Calculated properties

* CoRh2Zn (space group P4/mmm, No. 123), transition: Curie: PBE linear response Curie-Weiss temperature from linear response 570 K, magnon bandwidth from linear-response theory 146 meV
* Cs2Fe2O3Se (space group R32, No. 155), transition: Néel: PBE+U linear response Curie-Weiss temperature from linear response -1419 K, magnon bandwidth from linear-response theory 165 meV, spin-wave velocity vsw from linear-response theory 57.4 km s⁻¹
* MnSI (space group Pmmn), transition: Curie: r²SCAN linear response Curie-Weiss temperature from linear response 564 K, magnon bandwidth from linear-response theory 123 meV
* K2WTcO6 (space group P4/mmm), transition: Néel: r²SCAN linear response Curie-Weiss temperature from linear response -1020 K, magnon bandwidth from linear-response theory 339 meV, spin-wave velocity vsw from linear-response theory 174.4 km s⁻¹
* rock-salt CoO (space group Fm-3m), transition: Néel: r²SCAN linear response Curie-Weiss temperature from linear response -146 K, magnon bandwidth from linear-response theory 104 meV, spin-wave velocity vsw from linear-response theory 27.1 km s⁻¹ [measured: Curie-Weiss temperature -330 K (MgO type)]
* Rb2Cr3S4 (space group Cm, No. 8), transition: Néel: PBE+U linear response Curie-Weiss temperature from linear response -489 K, magnon bandwidth from linear-response theory 70 meV, spin-wave velocity vsw from linear-response theory 19.5 km s⁻¹
* Co2SnSe3S (space group Cm, No. 8), transition: Néel: r²SCAN linear response Curie-Weiss temperature from linear response -470 K, magnon bandwidth from linear-response theory 92 meV, spin-wave velocity vsw from linear-response theory 39.8 km s⁻¹
* inverse Heusler Fe2RhSi, transition: Curie: PBE linear response Curie-Weiss temperature from linear response 1055 K, magnon bandwidth from linear-response theory 626 meV, spin-wave stiffness D from linear response 509 meV Å²
* Rb2NiPdF6 (space group P4/mmm, No. 123): r²SCAN linear response Curie-Weiss temperature from linear response -626 K
* MnCo3N (space group Pm-3m, No. 221), transition: Curie: PBE linear response Curie-Weiss temperature from linear response 887 K, magnon bandwidth from linear-response theory 605 meV
* KMn4BiAs2 (space group P4mm, No. 99), transition: Néel: r²SCAN linear response Curie-Weiss temperature from linear response -2228 K
* FeOBr (iron(III) oxide bromide) (space group Pmmn, No. 59), transition: Néel: r²SCAN linear response Curie-Weiss temperature from linear response -807 K